At the HISS level, interstitial H near the interface of amorphous Al2O3 on β-Ga2O3(-201) (5.0 Å into the β-Ga2O3 from interface 2, bonded to 1 O at charge +1, bonded to 2 Ga at charge -1) (remark: one site in one model; shallow levels aren't counted) shows a stable charge with the Fermi level at the VBM of β-Ga2O3 of 1 e and a stable charge with the Fermi level at the CBM of β-Ga2O3 of -1 e.